Simulation summary

Crystal & Symmetry & Theory & Remark & Result \\
\hline
Sc$_2$Se$_3$ (scandium(III) selenide) & P$\bar{3}$m1 & PET-MAD-S 1.6+D3(BJ) (machine-learned potential) & - & bulk modulus 37 GPa \\
Cs$_3$SeO$_4$H & P$\bar{4}$3m & PBEsol & - & mean electron effective mass 0.70 electron masses \\
RbSnAs & R3m & WC & - & calculated band gap 0.32 eV \\
Ca$_2$NBr (calcium nitride bromide) & R$\bar{3}$m & PBEsol & - & elastic constant C44 33.11 GPa; highest zone-centre vibration of the computed cell 450.8 cm⁻¹; Poisson's ratio (Hill average) 0.234; longitudinal speed of sound in a polycrystal 5.578 km/s; transverse speed of sound in a polycrystal 3.285 km/s; elastic Debye temperature 400.1 K \\
HfPdAgSn & F-43m & LDA & without LO-TO splitting & highest zone-center phonon frequency 149 cm⁻¹ \\
Zr$_2$Co$_2$Ni & Immm & HSE06 & doubtful: it relaxed to a cell whose proportions differ from the given one's by over 8% & density of states within about 0.2 eV of the Fermi level 0.421 states/eV per atom \\
Mg$_2$CdZnSe$_4$ & I$\bar{4}$2m & HSE06 & - & elastic constant C13 44.22 GPa; elastic constant C33 66.10 GPa; elastic constant C44 27.12 GPa; Poisson's ratio (Hill average) 0.335; longitudinal speed of sound in a polycrystal 4.255 km/s; transverse speed of sound in a polycrystal 2.121 km/s \\
VAu2 & I4/mmm & r²SCAN & not the ground state & density 14.74 g/cm³; mean distance to the nearest neighbour 2.782 Å; lattice constant a 3.398 Å; lattice constant c 8.682 Å; mean distance from the V site to its 10 nearest neighbours 2.813 Å \\